a-Si3N4 with an areal density of 4.3 per nm² for NH2 and 4.3 per nm² for NH, tricarbonyl(trimethylenemethane)ruthenium adsorbed on a full inhibitor layer of 2,2,6,6-tetramethyl-3,5-heptanedione (enol) (bound by Hthd + NH2* → C11H19O2* + NH3; 1.7 per nm²), less one molecule per cell,, supercell area of 1.16 nm² by transition-state theory on r²SCAN+rVV10 (remark: not checked against measurements; one patch of a glass that a learned potential made; the reference layer relaxed to a lower form; the slab has a lower form; with estimated vibrations) → Arrhenius activation energy for molecular desorption (250 °C) 0.66 eV, log10(A_des / s⁻¹) for molecular desorption at 250 °C 17.6, log10 k_des (k_des in s⁻¹) for desorption of the intact molecule at 150 °C 9.7, log10 k_des (k_des in s⁻¹) for desorption of the intact molecule at 250 °C 11.2, log10 k_des (k_des in s⁻¹) for desorption of the intact molecule at 350 °C 12.2
bare (110) face of molybdenum, MoO2Cl2 adsorbed on a full inhibitor layer of N,N-dimethylaniline (bound by PhNMe2 → C8H10N* + ½ H2; 2.0 per nm²), supercell area of 1.54 nm² by transition-state theory on optB88-vdW//r²SCAN+rVV10 (remark: not checked against measurements; with estimated vibrations) → Arrhenius activation energy for molecular desorption (400 °C) 2.63 eV, log10 k_des (k_des in s⁻¹) for desorption of the intact molecule at 250 °C -7.2, log10 k_des (k_des in s⁻¹) for desorption of the intact molecule at 400 °C -1.5, log10 k_des (k_des in s⁻¹) for desorption of the intact molecule at 550 °C 2.0